Calculated properties

Formula & Space group & Functional & Result \\
\hline
CsCuBr$_{2}$ & P4/nmm, tetragonal & HSE06 & calculated E$_{g}$^dir 3.150 eV; reciprocal of the direction-averaged inverse hole effective mass 1.067 m_e \\
MgLi$_{2}$SiS$_{4}$ & I$\bar{4}$2m, tetragonal & r2SCAN & V/N 20 A^3/atom \\